At the rSCAN level, CoB (space group Pnma) (-2.4% uniaxial strain along [010]) (remark: doubtful) shows a density of states within about 0.2 eV of the Fermi level of 0.253 states/eV per atom.
According to r²SCAN, Ti2GaAl (space group P4/mmm, tetragonal) (biaxially strained by +0.75% in the (001) plane) has a density of states within about 0.2 eV of the Fermi level of 0.719 states/eV per atom, an energy relative to the unstrained cell of 0.843 meV/atom and a mean in-plane stress, positive in tension of 1.476 GPa.
At the LDA level, orthorhombic platinum monogermanide shows a density of states within about 0.2 eV of the Fermi level of 0.240 states/eV per atom.
According to LAK, TiMoCo4 (space group F-43m, cubic) has a density of states within about 0.2 eV of the Fermi level of 1.581 states/eV per atom.
According to optB86b-vdW, ThPd2H2 (space group P6/mmm, hexagonal) has a density of states within about 0.2 eV of the Fermi level of 0.428 states/eV per atom.
According to RPBE, BaRh2B2 (space group I4/mmm, tetragonal) has a density of states within about 0.2 eV of the Fermi level of 0.242 states/eV per atom.
According to LDA (VWN), SnSi2CGe2 (space group P3m1) has a density of states within about 0.2 eV of the Fermi level of 0.271 states/eV per atom.
According to SCAN, Sn2Si2CGe3 (space group R3m) has a density of states within about 0.2 eV of the Fermi level of 0.164 states/eV per atom.